First-principles data

[DFT (r2SCAN)] La4AlTe3 (I4/mmm): density = 5.86 g/cc, decomposition energy ΔE_d (compound minus competing phases) = 17 meV per atom, cohesive energy = 4.74 eV per atom, DOS at the Fermi level = 0.38 per eV per atom
[DFT (r2SCAN)] Ni2RhSi6 (Immm): density = 5.28 g/cc, decomposition energy ΔE_d (compound minus competing phases) = -10 meV per atom, cohesive energy = 5.19 eV per atom, DOS at the Fermi level = 0.12 per eV per atom
[r2SCAN+rVV10] Rb2CuNbTe4 (Fddd): density = 4.81 g/cc, decomposition energy ΔE_d (compound minus competing phases) = 0 meV per atom, cohesive energy = 3.60 eV per atom
[DFT (r2SCAN)] Zr7Sn15TaMoO48 (P1): density = 6.55 g/cc, decomposition energy ΔE_d (compound minus competing phases) = 115 meV per atom, cohesive energy = 5.68 eV per atom
[DFT (r2SCAN)] Bi2O3 (Pa-3): density = 8.49 g/cc, cohesive energy = 3.87 eV per atom [expt.: Bi2O3 (P21/c): cohesive energy 3.5977 eV per atom (298 K, enthalpy of atomisation at 298.15 K); Bi2O3 (α (bismite), P21/c): density 9.371 g/cm³ (X-ray)]
[DFT (r2SCAN)] Ni2BiTe (P-6m2): density = 10.07 g/cc, decomposition energy ΔE_d (compound minus competing phases) = 34 meV per atom, cohesive energy = 3.55 eV per atom, DOS at the Fermi level = 0.63 per eV per atom
[DFT (r2SCAN)] HfSn3O8 (Pmmm): density = 7.50 g/cc, decomposition energy ΔE_d (compound minus competing phases) = 12 meV per atom, cohesive energy = 5.58 eV per atom
[DFT (r2SCAN)] TaMo5HTe8 (P31): density = 7.46 g/cc, decomposition energy ΔE_d (compound minus competing phases) = 28 meV per atom, cohesive energy = 4.08 eV per atom, DOS at the Fermi level = 0.42 per eV per atom
[r2SCAN+rVV10] ZrMoCo2Si2 (Pmn21): density = 7.52 g/cc, decomposition energy ΔE_d (compound minus competing phases) = 14 meV per atom, cohesive energy = 5.90 eV per atom, DOS at the Fermi level = 0.41 per eV per atom
[r2SCAN+U] CaLa2Co2Si3O12 (I41/acd): density = 4.98 g/cc, decomposition energy ΔE_d (compound minus competing phases) = 28 meV per atom
[r2SCAN+rVV10] MgSnO2(OH)2 (C2/m): density = 4.38 g/cc, decomposition energy ΔE_d (compound minus competing phases) = 34 meV per atom, cohesive energy = 4.56 eV per atom
[DFT (r2SCAN)] HfTi2Nb2C4As (R-3m): density = 7.91 g/cc, decomposition energy ΔE_d (compound minus competing phases) = -3 meV per atom, cohesive energy = 7.12 eV per atom, DOS at the Fermi level = 0.27 per eV per atom
[r2SCANh] Si16C15N (Cm): density = 3.24 g/cc, decomposition energy ΔE_d (compound minus competing phases) = 67 meV per atom
[r2SCAN+rVV10] ordered Cs0.5Rb0.5InTe2 (P4/nbm): density = 5.31 g/cc, decomposition energy ΔE_d (compound minus competing phases) = 3 meV per atom, cohesive energy = 3.02 eV per atom
[DFT (r2SCAN)] PbO2 (Pnnm): density = 9.36 g/cc, decomposition energy ΔE_d (compound minus competing phases) = -38 meV per atom, cohesive energy = 3.76 eV per atom [expt.: PbO2 (P42/mnm): cohesive energy 3.34 eV per atom (heats of formation); PbO2 (plattnerite, P42/mnm): density 9.42 g/cm³ (natural mineral)]
[DFT (r2SCAN)] SrCa3O4 (Cmmm): density = 3.86 g/cc, decomposition energy ΔE_d (compound minus competing phases) = 29 meV per atom, cohesive energy = 5.55 eV per atom
[DFT (r2SCAN)] Fe2CoPb (Cmcm): density = 10.25 g/cc, decomposition energy ΔE_d (compound minus competing phases) = 376 meV per atom, cohesive energy = 3.97 eV per atom, DOS at the Fermi level = 0.38 per eV per atom
[DFT-PBEsol] PdGe2 (Cmce): density = 8.15 g/cc, decomposition energy ΔE_d (compound minus competing phases) = 56 meV per atom, DOS at the Fermi level = 0.34 per eV per atom
[SCAN] Sr7Bi8O24 (P1): density = 7.32 g/cc, DOS at the Fermi level = 0.04 per eV per atom
[DFT (r2SCAN)] KNb4O4N (P4/mmm): density = 6.00 g/cc, decomposition energy ΔE_d (compound minus competing phases) = 190 meV per atom, cohesive energy = 6.24 eV per atom, DOS at the Fermi level = 0.43 per eV per atom
[DFT (r2SCAN)] AlW2O6 (P42/mnm): density = 8.82 g/cc, decomposition energy ΔE_d (compound minus competing phases) = 23 meV per atom, cohesive energy = 6.55 eV per atom
[r2SCAN+rVV10] ordered InSb0.25P0.75 (I-42m): density = 5.07 g/cc, decomposition energy ΔE_d (compound minus competing phases) = 29 meV per atom, cohesive energy = 3.28 eV per atom
[r2SCAN+rVV10] Tl3AsTe3 (P213): density = 7.61 g/cc, decomposition energy ΔE_d (compound minus competing phases) = 3 meV per atom, cohesive energy = 2.75 eV per atom
[DFT (r2SCAN)] AgTiTe2 (P-3m1): density = 6.86 g/cc, cohesive energy = 3.53 eV per atom, DOS at the Fermi level = 0.382 per eV per atom